{"formula": "Ba1 O3 Sm2", "sg": "P-3m1", "case": "cell parameters taken from BaLa2O3", "xc": "DFT-PBEsol", "remark": "without LO-TO splitting", "highest optical phonon frequency at Γ [cm^-1]": 290}
{"formula": "silicon (Si)", "sg": "C2/m", "case": "uniaxial [100] strain of -1%", "xc": "HSE12s", "calculated bandgap [eV]": 0.71, "observed": "unstrained Si (diamond, Fd-3m): band gap = 1.17 eV"}
{"formula": "Ni1 Sb1 Se1", "sg": "Pmn21", "xc": "DFT-PBEsol", "longitudinal acoustic velocity (polycrystalline average) [km/s]": 4.643, "polycrystalline shear wave velocity [km/s]": 2.413, "Debye temperature derived from elastic moduli [K]": 301.4}
{"formula": "Al1 As2 In3 Sb2", "sg": "Cmm2", "case": "uniaxial [010] strain of -1%", "xc": "hybrid DFT (HSE06)", "volume per atom [Å3/atom]": 30.0}